Computed values

monoclinic HfO2 [P21/c, No. 14], Si–vacancy defect pair (Si_{Hf}–V_{O}) by HSE06 hybrid DFT (remark: some electrons of Si_Hf–v_O(-4) may be the host's own; shallow levels aren't counted) → minimum stable charge -4 e
RhRuMnSb [F-43m, No. 216], neutral Rh-site vacancy (V_{Rh}), Rh-rich by r2SCAN meta-GGA → formation energy 0.63 eV
ordered Hf0.5Zr0.5O2 [Pc, No. 7], Al–Ta defect pair (Al_{Zr}–Ta_{Hf}), an ordered alloy by PBE0 (remark: some electrons of Al_Zr–Ta_Hf(-4) may be the host's own; some electrons of Al_Zr–Ta_Hf(-5) may be the host's own; Al_Zr–Ta_Hf(-5) may not be converged) → (−4/−5) transition level above the valence band 5.87 eV
InZnGeAs3 [Cm, No. 8], Al substitutional on Ge (Al_{Ge}), in the growth that favours it most by r2SCAN+rVV10 with HSE06 band edges → formation energy at the VBM for charge state 0 0.14 eV, formation energy at the VBM for charge state -1 0.19 eV